| formula | symmetry | case | method | energy of substitution [eV] |
|---|---|---|---|---|
| Zr3SiN | Cmcm | In substituting for Si, 1 in 6 | GGA-PBEsol | 1.86 |